Simulation summary

We ran r2SCAN + spin-orbit coupling on KSb2Se4 in P-1, triclinic and found that its spin-splitting energy ΔE (VB) is 0.00 meV, its valence-band spin-splitting constant is 0.00 eV Å, its CB spin splitting is 0.00 meV and its spin-splitting coefficient α for conduction electrons is 0.00 eV Å.
When HgCdTe2 in P-4m2, tetragonal is calculated with r2SCAN + spin-orbit coupling, the spin-splitting energy ΔE (VB) is 3 meV, the CB spin splitting is 0.00 meV and the spin-splitting coefficient α for conduction electrons is 0.82 eV Å.
We ran r2SCAN + spin-orbit coupling on K4HfS4 in P-1 and found that its spin-splitting energy ΔE (VB) is 0.00 meV, its valence-band spin-splitting constant is 0.00 eV Å, its CB spin splitting is 0.00 meV and its spin-splitting coefficient α for conduction electrons is 0.00 eV Å.
When SrGa2Te2Se2 in Cccm, orthorhombic is calculated with r2SCAN + spin-orbit coupling, the spin-splitting energy ΔE (VB) is 0.00 meV, the valence-band spin-splitting constant is 0.00 eV Å, the CB spin splitting is 0.00 meV and the spin-splitting coefficient α for conduction electrons is 0.00 eV Å.
We ran r2SCAN + spin-orbit coupling on Li2O2 in P-62m, hexagonal and found that its spin-splitting energy ΔE (VB) is 0.00 meV and its CB spin splitting is 0.00 meV.
We ran r2SCAN + spin-orbit coupling on AgPdO2 in C2/m, monoclinic and found that its spin-splitting energy ΔE (VB) is 0.00 meV, its valence-band spin-splitting constant is 0.00 eV Å, its CB spin splitting is 0.00 meV and its spin-splitting coefficient α for conduction electrons is 0.00 eV Å.
We ran r2SCAN + spin-orbit coupling on Na2O2 in P-62m, hexagonal and found that its spin-splitting energy ΔE (VB) is 0.00 meV and its CB spin splitting is 0.00 meV.
We ran r2SCAN + spin-orbit coupling on Cs3In2Cl9 in R-3c, rhombohedral and found that its spin-splitting energy ΔE (VB) is 0.00 meV, its valence-band spin-splitting constant is 0.00 eV Å, its CB spin splitting is 0.00 meV and its spin-splitting coefficient α for conduction electrons is 0.00 eV Å.
We ran r2SCAN + spin-orbit coupling on Na2BeSiO4 in P21/c, monoclinic and found that its spin-splitting energy ΔE (VB) is 0.00 meV, its valence-band spin-splitting constant is 0.00 eV Å, its CB spin splitting is 0.00 meV and its spin-splitting coefficient α for conduction electrons is 0.00 eV Å.
We ran r2SCAN + spin-orbit coupling on Sr2SnTe4 in Ama2, orthorhombic and found that its spin-splitting energy ΔE (VB) is 0.00 meV, its valence-band spin-splitting constant is 0.15 eV Å and its CB spin splitting is 0.00 meV.
When Nb2S2IBr in Imm2, orthorhombic is calculated with r2SCAN + spin-orbit coupling, the spin-splitting energy ΔE (VB) is 0.00 meV, the CB spin splitting is 10 meV and the spin-splitting coefficient α for conduction electrons is 0.07 eV Å.
When AsOF in P21/c, monoclinic is calculated with r2SCAN + spin-orbit coupling, the spin-splitting energy ΔE (VB) is 0.00 meV, the valence-band spin-splitting constant is 0.00 eV Å, the CB spin splitting is 0.00 meV and the spin-splitting coefficient α for conduction electrons is 0.00 eV Å.
When C21H16NOP in P-1, triclinic is calculated with r2SCAN + spin-orbit coupling, the spin-splitting energy ΔE (VB) is 0.00 meV, the valence-band spin-splitting constant is 0.00 eV Å, the CB spin splitting is 0.00 meV and the spin-splitting coefficient α for conduction electrons is 0.00 eV Å.
We ran r2SCAN + spin-orbit coupling on Cs3RbCl4 in Cmmm, orthorhombic and found that its spin-splitting energy ΔE (VB) is 0.00 meV, its valence-band spin-splitting constant is 0.00 eV Å, its CB spin splitting is 0.00 meV and its spin-splitting coefficient α for conduction electrons is 0.00 eV Å.
When BaYS2F in P4/mmm, tetragonal is calculated with r2SCAN + spin-orbit coupling, the spin-splitting energy ΔE (VB) is 0.00 meV, the valence-band spin-splitting constant is 0.00 eV Å, the CB spin splitting is 0.00 meV and the spin-splitting coefficient α for conduction electrons is 0.00 eV Å.
We ran r2SCAN + spin-orbit coupling on AgSn2BrCl4 in C2/m, monoclinic and found that its spin-splitting energy ΔE (VB) is 0.00 meV, its valence-band spin-splitting constant is 0.00 eV Å, its CB spin splitting is 0.00 meV and its spin-splitting coefficient α for conduction electrons is 0.00 eV Å.